[r2SCAN+rVV10] Cs2Pb2O3 (R-3m): density ρ = 6.55 g/cc, energy above the lowest-energy combination of other phases = 17 meV atom⁻¹, cohesive energy per atom = 3.74 eV/atom
[r2SCAN meta-GGA] Gd2Ni2In (Cmmm): mean atomic volume = 20.7 Å^3/atom
[DFT (PBE)] SrSO4 (P21/m): density ρ = 3.48 g/cc, energy above the lowest-energy combination of other phases = 39 meV atom⁻¹, cohesive energy per atom = 5.04 eV/atom [experiment: SrSO4 (celestine, Pnma): density = 3.96 g/cm³]
[PET-MAD, harmonic (on a structure that the potential relaxed and DFT didn't)] KNaHg2Cl6 (Pmc21): wavenumber of the lowest-lying q = 0 optical phonon computed with an ML potential (negative for an unstable mode) = -9 1/cm, MLIP highest zone-center phonon frequency without the non-analytical correction = 320 1/cm, lowest phonon frequency at cell-doubling wavevectors from a machine-learning potential (negative if imaginary) = -17 1/cm, frequency of the most unstable phonon mode with a machine-learned interatomic potential (negative, or 0 if all modes are stable) = -17 1/cm, maximum phonon frequency (machine-learning potential) = 322 1/cm
[a constant relaxation time in r2SCAN with spin-orbit coupling] Cs2SrSn4 (P21/m), temperature: 300, doping: 20: S (n-type, 10²⁰ cm⁻³, 300 K, constant τ) = -219 μV K⁻¹, thermopower at 300 K for hole doping of 10²⁰ cm⁻³ within the constant scattering time approximation = 150 μV K⁻¹
[DFT (PBE)] Be2PO2F5 (C2): ΔH_f = -2.83 eV/atom
[r2SCAN+rVV10, harmonic] LiBaInSb2 (I-4m2), element: Ba: min. optical phonon freq. at Γ (DFT-r2SCAN, neg. if imag.) = 59 1/cm, r2SCAN maximum zone-center phonon frequency without the nonanalytic correction = 295 1/cm, lowest cell-doubling phonon frequency (r2SCAN, negative if imaginary) = 29 1/cm, wavenumber of the largest imaginary mode at the r²SCAN level (written as negative, 0 if absent) = 0 1/cm, highest phonon frequency calculated with r2SCAN = 310 1/cm, average phonon frequency ⟨ω⟩ calculated with r2SCAN = 129 1/cm
[r2SCAN meta-GGA] Li14Ba2Pt3 (R-3m): computed E_gap = 0.00 eV
[r2SCAN+rVV10] Ag2SnBr6 (R-3): ΔH_f = -0.62 eV/atom
[DFT (PBE)] CsBi (P4122): ΔH_f = -0.35 eV/atom
[DFT (PBE)] Cs2BaEuI6 (P31c): computed min. direct gap = 1.24 eV
[r2SCAN meta-GGA] YRhSn2 (Cmcm): magnetic moment = 0.00 μB/atom